## wurtzite-type Al0.75Sc0.25N containing Hf at 6.25% of cation sites and charge-balancing cation vacancies at 2.08% of cation sites, (0001) epitaxial film, +2% biaxial strain, alloy modeled by one Al32Sc12Hf3N48 SQS
GGA-PBEsol results
remark: not checked against measurements
unit-cell dimension a: 3.348 angstrom
c-axis lattice parameter: 4.755 angstrom

## thermal ALD of CuAl2 on Al-terminated θ-CuAl2(001) from Cu(P(CH3)3)(acac), then Al(CH3)2Cl, then H2, doses: 10 Pa for 2 s then 100 Pa for 10 s then 100 Pa for 10 s, with 5 s purges, acac: acetylacetonate
a mean-field microkinetic model on RPBE//rev-vdW-DF2 (worse than guessing on published processes) results
remark: this model missed its lab check; the precursor already loosens a ligand as it lands; the model has no sink for the precursor's carbon, so any that stays limits growth; saturation is unsure, as dense layers rebuild the surface; no growth of CuAl2, with solid C favoured; that may be false, as this functional puts deposition too far uphill; not yet steady
net growth per cycle (GPC) of Al at 200 °C: -0.029 atoms/nm²
net growth per cycle (GPC) of Cu at 200 °C: 0.00 atoms/nm²

## Zn2SiO4 in the amorphous state, reaction Si-O + H2O → Si-OH + H-O of one molecule with one Si-O bond, attack at Si with 4 O nearest neighbors, breaking a typical 1.65 Å bond to O, which has 1 Si and 2 Zn neighbors and bond angles of 117° and 134° with that bond
r2SCAN+rVV10 results
remark: a learned potential made the glass; other bonds change too; the highest of 2 saddles; rough, as the saddle's unstable mode wasn't resolved
zero-point vibrational energy (ZPVE) correction to the saddle-point energy relative to the free molecule and the gas-free glass: 0.09 eV

## freestanding ZrO2 membrane with (112) faces and 8 cation layers, derived from the tetragonal P42/nmc polymorph, planes indexed using lattice constants 3.6, 3.6, 5.2 Å, after adsorption of 3 NH3 on each face of the 37 Å² cell
r2SCAN+rVV10 results
remark: not checked against measurements; it may have no barrier to the lower form; only metastable
surface relaxation of the metal-layer spacing d_1,2 compared with the bulk crystal (first layer outermost, mean of both surfaces): -11.6 %
surface relaxation of the metal-layer spacing d_2,3 compared with the bulk crystal (first layer outermost, mean of both surfaces): 6.0 %
surface relaxation of the metal-layer spacing d_3,4 compared with the bulk crystal (first layer outermost, mean of both surfaces): -2.3 %
surface relaxation of the metal-layer spacing d_4,5 compared with the bulk crystal (first layer outermost, mean of both surfaces): 1.6 %

## gaseous RuH2F, name: fluorodihydridoruthenium
ωB97M-V//ωB97X-D3(BJ) results
remark: a species has a lower, rearranged form
lowest-energy spin multiplicity: 2

## bare (0001) face of ruthenium, reaction HfI4 → HfI3* + I*, 1.01 nm² surface unit cell
RPBE//r2SCAN+rVV10 results
remark: r2SCAN+rVV10 missed its lab check on barriers; other bonds change too
activation energy from the adsorbed state: -0.01 eV
transition-state energy relative to the separated reactants: -2.23 eV

## amorphous InGaZnO4 cooled from the melt at 270 K/ps, O atom (bonded to 1 Ga and 2 Zn; 3.68 Å from the defect) at interstitial H (charge -1; as H on metal; nearest metals Ga at 1.7 Å, Zn at 1.8 Å, Zn at 2.6 Å, In at 3.0 Å and Ga at 3.1 Å)
r²SCAN results
remark: such values missed their lab check; a learned potential made the glass; usually not the lowest form at this charge; the sign means little, as η is near 1
NQCC C_Q for ¹⁷O: 4.73 MHz
η (EFG): 0.96

## (110)-oriented copper with 8.4 × 10¹⁴ chlorine atoms/cm² added to its bare surface, recoil ejection of Cl from the surface, 4.011 eV Cl recoil perpendicular to and away from the surface, outermost site, 2 Cl–Cu surface bonds, cell area 0.72 nm², 0 K, one run
r2SCAN molecular dynamics results
local magnetic moment in the atomic spheres of the Cl at 13.13 fs: 0.00 Bohr magnetons
local magnetic moment in the atomic spheres of the Cl at 24.88 fs: 0.00 Bohr magnetons
local magnetic moment in the atomic spheres of the Cl at 42.28 fs: 0.00 Bohr magnetons
local magnetic moment in the atomic spheres of the Cl at 64.49 fs: 0.00 Bohr magnetons

## polar orthorhombic HfO2 (Pca2₁) with N on 3.12% of anion sites, charge-compensated by vacancies on 1.56% of O sites, (111) film, biaxial misfit strain +2%, Hf32O61N2 computational cell, one domain, axis 1 longest, P defined relative to fluorite and pointing along axis 3
r²SCAN results
remark: not checked against measurements
piezoelectric modulus d33,f of a laterally clamped film along the surface normal: -0.80 pm/V

## diamond cubic silicon, substitutional N neighboring a lattice vacancy (N_Si–V_Si), charge 0, spin 1/2, about Cs symmetry, nucleus: N with 3 Si at 1.83 Å, part of the defect, 4.41 Å from the atom with the most spin
HSE06 results
¹⁴N Fermi contact hyperfine constant: 0.38 MHz
¹⁴N anisotropic hyperfine constant b (A∥ = a + 2b): 0.22 MHz
CQ(¹⁴N): -3.39 MHz
quadrupole asymmetry parameter: 0.02
net spin within the atom's Voronoi cell: 0.005 electrons
p contribution to the site's PAW-sphere spin magnetisation: 0.002 electrons

## B2_ad → 2 B_ad on Mo(110)
RPBE//rev-vdW-DF2 results
remark: not checked against measurements
reaction energy at infinite separation of the adsorbed species: 0.27 eV

## 5-layer stack of MoS2 in AbA CaC BcB CbC BaB stacking, site letters run upward through the stack, cations lowercase and anions uppercase
optB86b-vdW results
remark: not checked against measurements
site-averaged electrostatic potential difference φ_2 − φ_1 (layers indexed bottom to top): 66.7 mV
site-averaged electrostatic potential difference φ_3 − φ_2 (layers indexed bottom to top): 58.1 mV
site-averaged electrostatic potential difference φ_4 − φ_3 (layers indexed bottom to top): -0.1 mV
site-averaged electrostatic potential difference φ_5 − φ_4 (layers indexed bottom to top): -65.2 mV